Task: estimate the r²SCAN result for NaO$_6$OsSr$_3$ (space group R$\bar{3}$c).
Answer: main component V$_{zz}$ of the EFG tensor at Os -0.56 ×10²¹ V/m², (V$_{xx}$ − V$_{yy}$)/V$_{zz}$ at the Os site 0.00, Os quadrupolar coupling constant C$_Q$ (absolute value) 11.6 MHz and highest Os NQR frequency 5.78 MHz

Task: estimate the r²SCAN result for IrO$_{16}$Ru$_7$ (space group Immm).
Answer: main component V$_{zz}$ of the EFG tensor at Ir -20.2 ×10²¹ V/m², (V$_{xx}$ − V$_{yy}$)/V$_{zz}$ at the Ir site 0.86, Ir quadrupolar coupling constant C$_Q$ (absolute value) 398 MHz and highest Ir NQR frequency 222 MHz

Q: What does r²SCAN give for LaSc (space group Cmcm)?
A: The main component V$_{zz}$ of the EFG tensor at La is 11.7 ×10²¹ V/m², the (V$_{xx}$ − V$_{yy}$)/V$_{zz}$ at the La site is 0.60, the La quadrupolar coupling constant C$_Q$ (absolute value) is 58.4 MHz, the highest La NQR frequency is 12.1 MHz, the main component V$_{zz}$ of the EFG tensor at Sc is 0.74 ×10²¹ V/m² and the (V$_{xx}$ − V$_{yy}$)/V$_{zz}$ at the Sc site is 0.78.

Task: estimate the r²SCAN result for AuLaPdZn (space group R3m).
Answer: main component V$_{zz}$ of the EFG tensor at Au 20.9 ×10²¹ V/m², (V$_{xx}$ − V$_{yy}$)/V$_{zz}$ at the Au site 0.00, Au quadrupolar coupling constant C$_Q$ (absolute value) 276 MHz and highest Au NQR frequency 138 MHz

Task: estimate the r²SCAN result for B$_8$Ir$_6$Ta$_7$ (space group P6/m).
Answer: main component V$_{zz}$ of the EFG tensor at Ir -5.86 ×10²¹ V/m², (V$_{xx}$ − V$_{yy}$)/V$_{zz}$ at the Ir site 0.70, Ir quadrupolar coupling constant C$_Q$ (absolute value) 116 MHz and highest Ir NQR frequency 62.4 MHz

Task: estimate the r2SCAN+U result for IrMnO$_6$Zn (space group P$\bar{3}$1c).
Answer: main component V$_{zz}$ of the EFG tensor at Ir 6.40 ×10²¹ V/m², (V$_{xx}$ − V$_{yy}$)/V$_{zz}$ at the Ir site 0.52, Ir quadrupolar coupling constant C$_Q$ (absolute value) 126 MHz and highest Ir NQR frequency 65.9 MHz

Q: What does r²SCAN give for Ag$_2$AuF$_6$ (space group C2/c)?
A: The main component V$_{zz}$ of the EFG tensor at Au is -11.6 ×10²¹ V/m², the (V$_{xx}$ − V$_{yy}$)/V$_{zz}$ at the Au site is 0.58, the Au quadrupolar coupling constant C$_Q$ (absolute value) is 153 MHz and the highest Au NQR frequency is 80.9 MHz.

Q: What does r²SCAN give for IrMg$_4$Rh$_5$ (space group P4/mmm)?
A: The main component V$_{zz}$ of the EFG tensor at Ir is -12.8 ×10²¹ V/m², the (V$_{xx}$ − V$_{yy}$)/V$_{zz}$ at the Ir site is 0.00, the Ir quadrupolar coupling constant C$_Q$ (absolute value) is 252 MHz and the highest Ir NQR frequency is 126 MHz.